1. Be6Co2FeMnZn6 (I-42m, tetragonal): vdW-DF-cx (remark: doubtful: it includes the strain energy of another functional's geometry) ΔE_mix vs. P-4m2 Be3MnCoZn3 and P-4m2 Be3FeCoZn3 -1.741 meV atom⁻¹